Relaxed structures from a DFT study of the aqueous cleavage of the B-N bond of B(NH2)2-NHB(NH2)2 (a cluster model of boron nitride) by water; 3 further explicit waters

They can include metastable forms and fragments. Learned potentials proposed many of the starting structures.

The reactants' complex (2 B, 17 H, 5 N and 4 O atoms, singlet), relaxed in B3LYP-D4 in a continuum of water:
28
pbc="F F F"
N 0.037 0.636 3.169
B 0.342 0.866 1.794
N -0.219 2.035 1.15
N 1.122 -0.116 1.073
B 1.669 -0.194 -0.255
N 2.082 -1.48 -0.768
N 1.727 0.946 -1.143
O -0.518 -2.014 -1.978
O -2.087 -1.893 0.273
O -0.897 0.736 -2.402
O -2.518 0.846 -0.112
H 0.358 -0.18 3.678
H -0.533 1.266 3.723
H -0.54 2.802 1.737
H 0.146 2.38 0.269
H 1.264 -0.971 1.609
H 2.734 -1.529 -1.547
H 2.201 -2.262 -0.129
H 2.299 0.857 -1.981
H 1.829 1.878 -0.751
H 0.391 -1.943 -1.6
H -0.709 -1.089 -2.262
H -2.872 -2.446 0.144
H -1.54 -2.026 -0.543
H -1.533 0.836 -1.655
H -0.016 0.898 -1.987
H -2.43 -0.115 0.089
H -1.789 1.273 0.403

The products' complex (2 B, 17 H, 5 N and 4 O atoms, singlet), relaxed in B3LYP-D4 in a continuum of water:
28
pbc="F F F"
N 1.064 -1.95 -0.655
B 1.139 -1.727 0.772
N 2.288 -1.062 1.329
N 0.003 -2.032 1.604
B -0.899 0.984 -1.862
N -1.96 0.034 -1.619
N -1.177 2.333 -2.201
O -1.968 0.072 1.269
O 0.43 0.61 -1.714
O 1.764 1.696 0.516
O -0.568 2.397 1.913
H 0.368 -2.606 -1.004
H 1.936 -2.039 -1.173
H 2.437 -1.085 2.335
H 3.17 -1.087 0.822
H 0.128 -2.068 2.613
H -1.758 -0.958 -1.718
H -2.899 0.253 -1.943
H -2.115 2.692 -2.338
H -0.447 3.032 -2.289
H -1.279 -0.618 1.429
H -2.041 0.092 0.283
H 0.567 -0.315 -1.38
H -0.656 -2.741 1.289
H 1.966 0.808 0.894
H 1.331 1.469 -0.335
H 0.284 2.215 1.456
H -1.109 1.599 1.708

An intermediate (2 B, 17 H, 5 N and 4 O atoms, singlet), relaxed in B3LYP-D4 in a continuum of water:
28
pbc="F F F"
N 1.89 -1.647 -1.368
B 1.171 -0.378 -1.465
N 0.644 0.014 -2.739
N 0.936 0.39 -0.283
B -0.045 1.515 -0.061
N -1.574 0.967 -0.243
N 0.05 2.013 1.392
O -0.272 -3.256 -0.336
O -1.678 -1.513 1.385
O -0.335 0.016 3.14
O 0.015 2.57 -1.098
H 2.535 -1.766 -0.59
H 2.281 -2.047 -2.218
H 0.872 -0.473 -3.598
H -1.747 0.129 0.336
H 1.273 -0.041 0.574
H -1.742 0.697 -1.217
H -2.281 1.67 -0.003
H 0.987 2.379 1.577
H -0.588 2.792 1.571
H -0.734 -2.645 0.278
H 0.47 -2.723 -0.716
H 0.203 0.916 -2.877
H -1.175 -1.034 2.1
H -0.169 0.8 2.49
H 0.545 -0.319 3.368
H -2.464 -1.879 1.817
H 0.932 2.854 -1.215

An intermediate (2 B, 17 H, 5 N and 4 O atoms, singlet), relaxed in B3LYP-D4 in a continuum of water:
28
pbc="F F F"
N -1.885 1.28 -2.071
B -1.519 0.384 -1.041
N -2.428 -0.183 -0.127
N -0.049 0.034 -0.896
B 0.838 0.874 0.159
N 0.841 2.396 -0.419
N 0.21 0.805 1.527
O 2.212 0.478 0.103
O 0.295 -2.613 -0.199
O 2.642 -2.188 0.701
O -0.713 -1.797 2.116
H -2.844 1.569 -2.234
H -1.226 1.644 -2.752
H -3.421 0.021 -0.143
H -2.136 -0.795 0.63
H -0.41 -2.243 1.274
H 1.44 2.98 0.174
H 1.215 2.459 -1.374
H -0.349 -0.878 1.998
H 0.82 1.206 2.241
H -0.695 1.272 1.609
H 2.361 -0.451 0.397
H 0.053 -0.995 -0.644
H 1.715 -2.448 0.33
H 0.415 0.121 -1.806
H 2.608 -2.399 1.646
H -0.087 2.832 -0.426
H 0.096 -3.364 -0.774

An intermediate (2 B, 17 H, 5 N and 4 O atoms, singlet), relaxed in B3LYP-D4 in a continuum of water:
28
pbc="F F F"
N 1.023 -2.326 1.282
B -0.101 -1.539 0.958
N -1.408 -2.036 0.783
N 0.115 -0.047 0.773
B 0.509 0.483 -0.746
N 0.643 1.993 -0.63
N -0.648 0.1 -1.665
O 1.808 -0.15 -1.081
O -3.019 0.539 -0.431
O 3.635 -0.215 0.951
O -1.716 2.895 0.508
H 1.958 -1.94 1.365
H 0.977 -3.334 1.389
H -2.186 -1.444 0.507
H -1.635 -3.022 0.852
H -0.722 0.472 1.054
H 0.756 2.426 -1.55
H -0.834 2.631 0.101
H -2.157 0.374 -0.955
H -0.638 -0.891 -1.916
H 1.469 2.264 -0.092
H 1.705 -1.08 -1.33
H -3.705 0.674 -1.101
H 0.861 0.276 1.398
H 3.229 0.29 1.67
H 2.98 -0.161 0.208
H -2.303 2.155 0.247
H -0.596 0.613 -2.548

An intermediate (2 B, 17 H, 5 N and 4 O atoms, singlet), relaxed in B3LYP-D4 in a continuum of water:
28
pbc="F F F"
N -0.499 -1.75 1.366
B -0.75 -0.359 1.725
N -0.907 -0.04 3.114
N -0.777 0.676 0.736
B -0.464 0.704 -0.721
N -0.722 2.09 -1.308
N -0.912 -0.519 -1.512
O 1.232 0.623 -0.931
O 0.828 -2.598 -1.94
O 1.493 3.305 -0.355
O 2.101 -1.578 0.286
H -0.775 -2.062 0.439
H -0.706 -2.462 2.062
H -0.926 -0.742 3.846
H -1.012 0.908 3.456
H -0.864 1.608 1.134
H -0.692 2.103 -2.329
H -1.644 2.44 -1.042
H -1.021 -0.295 -2.503
H -1.831 -0.838 -1.201
H 1.364 3.53 0.578
H 1.634 -0.149 -0.428
H 0.359 -3.43 -1.776
H 1.85 -2.099 -0.513
H 0.576 3.022 -0.693
H 1.626 1.459 -0.589
H 1.287 -1.678 0.848
H 0.152 -1.867 -1.746

A reactant or product on its own (1 B, 5 H, 2 N and 1 O atoms, singlet), relaxed in B3LYP-D4 in a continuum of water:
9
pbc="F F F"
N 0.353 0.987 -0.686
B 0.119 -0.17 0.11
N -1.193 -0.606 0.452
O 1.182 -0.939 0.595
H 1.282 1.31 -0.935
H -0.395 1.568 -1.051
H -1.362 -1.429 1.019
H -2.035 -0.123 0.16
H 2.05 -0.598 0.337
